Calculated properties

Within r²SCAN+rVV10, orthorhombic BeHF (Cmce, orthorhombic) is found to have a crystallographic density D_x of 1.56 g/cc and an atomization energy per atom of 4.10 eV per atom.
Within r²SCAN+D4, triclinic As₅N₂S₈Cl₅ (P1, triclinic) is found to have a crystallographic density D_x of 2.68 g/cc and a decomposition energy (negative if stable) of 207 meV per atom.
Within r²SCAN+U, trigonal Cs₂NaCeF₆ (P3̄m1, trigonal) is found to have a crystallographic density D_x of 4.46 g/cc and a decomposition energy (negative if stable) of 23 meV per atom.
Re3S4Cl (P-1) was studied in PBE, where its crystallographic density D_x equals 6.35 g/cc, its decomposition energy (negative if stable) equals 15 meV per atom and its atomization energy per atom equals 5.27 eV per atom.
Within r²SCAN, rock-salt CaSe (Fm-3m) is found to have a crystallographic density D_x of 3.78 g/cc and an atomization energy per atom of 4.63 eV per atom. In the lab, it shows a density of 3.8 g/cm³ (cubic, 298 K) and a cohesive energy of 776 kJ/mol, or 4.02 eV per atom (heats of formation).
Within r²SCAN, orthorhombic Cs₂S (Pnma, orthorhombic) is found to have a crystallographic density D_x of 4.05 g/cc, a decomposition energy (negative if stable) of 5 meV per atom and an atomization energy per atom of 2.66 eV per atom. In experiments on it, the density is 4.19 g/cm³ (direct density measurement) and the cohesive energy is 2.74 eV per atom (heats of formation).
Within r²SCAN, Hf3GeO8 (I-42m) is found to have a crystallographic density D_x of 9.42 g/cc, a decomposition energy (negative if stable) of 12 meV per atom and an atomization energy per atom of 7.11 eV per atom.
tetragonal TiNbAs (I4/mmm, tetragonal) was studied in r²SCAN, where its crystallographic density D_x equals 7.33 g/cc, its atomization energy per atom equals 5.38 eV per atom and its total density of states (TDOS) at E_F equals 0.59 per eV per atom.
trigonal HfSeS (P3̄m1, trigonal) was studied in r²SCAN+rVV10, where its crystallographic density D_x equals 6.74 g/cc and its decomposition energy (negative if stable) equals 2 meV per atom.
Within r²SCAN+rVV10, hexagonal CoCl (P6₃/mmc, hexagonal) is found to have a crystallographic density D_x of 5.04 g/cc, a decomposition energy (negative if stable) of 417 meV per atom and an atomization energy per atom of 3.54 eV per atom.
Within r²SCAN, monoclinic Na₄Al₃Si₃O₁₂(O₂) (C2, monoclinic) is found to have a crystallographic density D_x of 2.34 g/cc, a decomposition energy (negative if stable) of 25 meV per atom and an atomization energy per atom of 5.57 eV per atom.
Li3N (Fm-3m) was studied in r²SCAN, where its crystallographic density D_x equals 1.89 g/cc, its decomposition energy (negative if stable) equals 146 meV per atom and its atomization energy per atom equals 2.68 eV per atom. Experimentally, Li3N (P6/mmm) has a density of 1.27 g/cm³.
Within r²SCAN, hexagonal ZrNbB₄ (P6/mmm, hexagonal) is found to have a crystallographic density D_x of 6.47 g/cc, a decomposition energy (negative if stable) of -2 meV per atom, an atomization energy per atom of 7.06 eV per atom and a total density of states (TDOS) at E_F of 0.23 per eV per atom.
Within r²SCAN+U, monoclinic Fe₂SiO₄F (C2/c, monoclinic) is found to have a crystallographic density D_x of 3.92 g/cc and a decomposition energy (negative if stable) of 56 meV per atom.
Within r²SCAN+U, orthorhombic K₂CrOF₅ (Cmcm, orthorhombic) is found to have a crystallographic density D_x of 2.97 g/cc and a decomposition energy (negative if stable) of 36 meV per atom.
Within r²SCAN, NaCu4Se4 (P63/mmc) is found to have a crystallographic density D_x of 5.58 g/cc, a decomposition energy (negative if stable) of 8 meV per atom, an atomization energy per atom of 3.36 eV per atom and a total density of states (TDOS) at E_F of 0.27 per eV per atom.